Simulation summary

r2SCAN gives Ba substituting for Ce in delafossite CeKS2 (on 1 of 7 sublattice sites) a net spin magnetic moment per cell of 5.001 Bohr magnetons and a largest local magnetic moment (spin contribution) of 0.845 Bohr magnetons. r2SCAN gives IrRhCo10Ni2 [Pm] (remark: doubtful: it includes the strain energy of another functional's geometry) a RhCo5Ni–IrCo5Ni mixing energy (R3m endmembers as reference) of -0.976 meV per atom. PBEsol gives Nb2TaO6 [P42/mnm, #136] a density of electronic states g(E) within roughly 0.4 eV on either side of the Fermi level of 0.338 states/eV per atom, a GH of 103.7 GPa, an isotropic Young's modulus in the Voigt–Reuss–Hill (VRH) scheme of 272.8 GPa, a C11 of 335.1 GPa, a C12 of 255.2 GPa and a C13 of 163.7 GPa. HSE12s predicts that the (10-11) surface of hexagonal FeGe [P6/mmm] (7.7 Å film) (remark: doubtful) has a workfunction of 4.66 eV. r2SCAN gives a neutral Al antisite on the In site in ordered In0.25Ga0.5Al0.25As [I-4, #82] (calculated in a cell of 32 atoms) a mean outward relaxation of the nearest neighbours around the defect of -0.128 Å and a maximum change in position of a host atom of 0.130 Å. PBEsol gives ordered Hg0.4Zn0.6Se0.4S0.2Te0.4 [Cm, #8] a Hg2Zn3Se3Te2–Hg2Zn3S3Te2 mixing energy (Cm endmembers as reference) of 0.195 meV per atom. PBEsol predicts that P substituting for Bi in BiNiLaBaO6 [Cm, #8] (on 1 of 4 sublattice sites) (remark: doubtful: the cells may be in different spin or electronic states, so their differences needn't come from the stated change) has a substitutional energy of -3.34 eV. r2SCAN gives GaZnAgTe3 [P1, #1] (remark: doubtful) a hole effective mass mh* harmonically averaged over directions of 0.186 m₀. PET-MAD-S 1.6+D3(BJ) (machine-learned potential) predicts that FrICl2(11-20) surface [R-3m, #166] (film 9.5 angstroms in thickness) has a specific surface energy of 0.26 J/m2. rev-vdW-DF2 predicts that a free-standing 2D crystal of OsOCl2 [Immm, #71] (2 monolayers) has a cleaving energy of 0.30 J/m2. r2SCAN+rVV10+SOC predicts that a neutral Sb vacancy defect (4-fold site) in InPd4Ca2Sb3 [P-4m2, #115] (calculated in a cell of 30 atoms) has a density of electronic states g(E) within roughly 0.4 eV on either side of the Fermi level of 0.495 states/eV per atom. PBEsol predicts that Cd2MgO3(100) surface [Cmc21, #36] (film 10.5 angstroms in thickness) has a calculated band gap of 1.12 eV. r2SCAN+D3(BJ) predicts that Be substituting for Si in BaSi2 [P4332, #212] (6.25% Be substitution) (remark: doubtful: the moment doesn't fit the electron count, so bands are partly filled on this k-mesh) has a net spin magnetic moment per cell of 0.889 Bohr magnetons and a largest local magnetic moment (spin contribution) of 0.160 Bohr magnetons. PBEsol gives a neutral Ba vacancy defect in MgBaO2 [P3121, #152] (36 atoms per supercell, pure elements as reference) a formation energy of 7.88 eV. SCAN predicts that Hf3Zr2WSi6C12 [P31m] has a calculated band gap of 0.00 eV. r2SCAN predicts that Ga substituting for Ni in Al2CuNiPt2Ti2 [P-4m2, #115] (on 1 of 4 sublattice sites) has a density of electronic states g(E) within roughly 0.4 eV on either side of the Fermi level of 0.518 states/eV per atom. r2SCAN+rVV10 predicts that the (0001) surface of RuNi2Cu2 [R-3m] (10.2 Å film) has a density of electronic states g(E) within roughly 0.2 eV on either side of the Fermi level of 0.783 states/eV per atom. r2SCAN+SOC predicts that a neutral Ti vacancy defect in WTiSi [Pnma, #62] (calculated in a cell of 24 atoms) has a density of electronic states g(E) within roughly 0.4 eV on either side of the Fermi level of 0.374 states/eV per atom. PBEsol gives CuPSe(001) surface [Pnma, #62] (film 10.7 angstroms in thickness) a workfunction of 5.10 eV. N12 predicts that Pd4Mn(110) surface [I4/m, #87] (film 8.6 angstroms in thickness) (remark: not the ground state; doubtful: it includes the strain energy of another functional's geometry) has a specific surface energy of 1.85 J/m2. MS1 predicts that ordered Zr0.25Ti0.75Se2 [P2/m, #10] has a density of electronic states g(E) within roughly 0.4 eV on either side of the Fermi level of 0.217 states/eV per atom. LAK predicts that Ir7SbSi10 [P1, #1] (distant dopant pair) (remark: doubtful: the cells may differ in a second way, such as a distortion that only some of them made, so their differences needn't come from the stated change) has a density of electronic states g(E) within roughly 0.4 eV on either side of the Fermi level of 0.214 states/eV per atom. PBEsol predicts that a (100)-oriented film of RuWV (≈8 Å thick, Ru → Fe substitution at the outermost Ru sites) has a magnetic moment of 0.31 Bohr magnetons per atom. HISS gives Zn2MgN2(11-20) surface [P-3m1, #164] (film 6.6 angstroms in thickness) an electron affinity (EA) of 2.99 eV.